First-principles data

According to r²SCAN+rVV10, an O vacancy with 2 La in place of 2 Hf beside it near the interface of amorphous HfO2 on monolayer MoS2 (1.1 Å into the a-HfO₂ from interface 1) (remark: one site in one model; one charge is only metastable; the defect moves or rebonds away from this site; a nearby site is lower; a lower state of another sort isn't counted; includes a wider rearrangement of the stack; involves a charge at which the stack's own anions bond to each other; the same calculation in HSE06 missed its lab check) has a transition level above valence band of monolayer MoS2 (+2/+1) of -0.05 eV.